HSE06 gives the (001) surface of LuPO4 (I41/a) (11.0 Å film) an ionisation energy of 8.44 eV.
r2SCAN+rVV10+SOC gives the (001) surface of HfCoSi (Pnma) (10.5 Å film) a D(E) averaged from about 0.2 eV below to about 0.2 eV above EF of 0.810 states/eV per atom.
PBEsol predicts that neutral H_i in monoclinic Mn1 Ni1 O6 Y2 (C2/m, #12) (40-atom cell) has a calculated energy of the lowest unoccupied state relative to the highest occupied state of 0.050 eV.
rev-vdW-DF2 predicts that tetragonal Mn1 Te8 Ti1 (P422, #89) has an E_form of -0.17 eV/atom.
PBEsol predicts that orthorhombic Gd1 Rh1 Si1 (Pnma, #62) has a D(E) averaged from about 0.4 eV below to about 0.4 eV above EF of 0.566 states/eV per atom, a spin polarisation near the Fermi level of -9.43 %, a shear modulus (VRH average) of 59.83 GPa, a modulus of elasticity (Hill average) of 155.2 GPa, a largest on-site spin moment of 7.020 μ_B and a polycrystalline Poisson's ratio ν (Hill average) of 0.297.
r²SCAN predicts that tetragonal I1 O1 Pu1 (P4/nmm, #129) (remark: doubtful) has a D(E) averaged from about 0.4 eV below to about 0.4 eV above EF of 0.917 states/eV per atom and a spin polarisation near the Fermi level of 100 %.
r²SCAN gives the (010) surface of Ag8Cu (P-1) (9.7 Å film) a specific surface energy of 1.10 J/m2.
r²SCAN gives orthorhombic Cu1 Ga1 Se3 Zr1(110) (Cmcm, #63) (10.8 Å film) an ionisation energy of 5.18 eV.
r²SCAN predicts that orthorhombic dilithium peroxide(110) (Pnma, #62) (7.9 Å film) has a CBM depth below vacuum of 2.11 eV.
PBEsol gives a neutral Ta vacancy (site 3 of 3) in Ta3TiC3Si (Cm) (24-atom cell, from the pure elements) a defect formation energy of 4.40 eV.
HSE06 gives GaAl3B2P6 (C2) a calculated widest DOS gap near the Fermi level EF of 1.600 eV and a calculated energy of the lowest unoccupied state relative to the highest occupied state of 1.600 eV.
HSE06 predicts that the (100) surface of Pb4SnSe5 (Immm) (4.3 Å film) has a CBM depth below vacuum of 3.06 eV.
PBEsol predicts that monoclinic Ga2 Mn2 Ni1 Pd9 (Cm, #8) (far pair) (remark: doubtful) has a pair interaction energy (negative = attractive) of 0.047 eV.
PBEsol gives Mo substituting for Nb in HfNb2C2 (C2/m) (1 in 14) a D(E) averaged from about 0.4 eV below to about 0.4 eV above EF of 0.319 states/eV per atom.
LDA predicts that tetragonal Ir8 Ni1 (I4/mmm, #139) has an average volume per atom of 13.5 Å^3/atom.
r²SCAN gives a (001)-cut slab of Ca1 Pd2 Sn1 (about 11 Å thick (on the ordered crystal's own axes), with Cd for the outermost Ca) a D(E) averaged from about 0.2 eV below to about 0.2 eV above EF of 0.469 states/eV per atom.
optB86b-vdW predicts that tetragonal Ni2 Si2 Yb1 (I4/mmm, #139) (remark: 4f levels left out) has a calculated energy band gap of 0.00 eV.
r2SCAN+rVV10 gives Cd_Ga in monoclinic Ga1 Ge2 Na5 (P2_1/m, #11) (1 in 4) (remark: doubtful: it includes the strain energy of another functional's geometry) a ΔE_sub of 0.88 eV.
r2SCAN+D3(BJ) gives monoclinic S4 Sn1 Te1 (P2/m, #10) an average volume per atom of 23.9 Å^3/atom.
r²SCAN gives S_Se (next to 1 Pb and 5 Sn) in orthorhombic Pb1 Se4 Sn3 (Cmmm, #65) (1 in 16) (remark: doubtful: the cells may differ in a second way, such as a distortion that only some of them made, so their differences needn't come from the stated change) a ΔE_sub of 0.01 eV.
HSE06+D3(BJ) predicts that a neutral Hf vacancy (next to 3 S and 3 Se) in Hf2VS3Se3 (P1) (36-atom cell, from the pure elements) (remark: doubtful: it includes the strain energy of another functional's geometry) has a defect formation energy of 8.94 eV.
PBEsol predicts that trigonal Ga6 Ru1 Sr2 (P-3, #147) has a D(E) averaged from about 0.4 eV below to about 0.4 eV above EF of 0.439 states/eV per atom.
PBEsol predicts that tetragonal Fe5 Ni1 Pd3 Pt1(110) (P4mm, #99) (5.6 Å film) has a WF of 4.81 eV.
r2SCAN+D4 predicts that neutral Te_Hg (site 2 of 2) in monoclinic ordered Cd0.6Hg0.4Te (Cm, #8) (30-atom cell, from the pure elements) (remark: doubtful: it includes the strain energy of another functional's geometry) has a defect formation energy of 1.62 eV.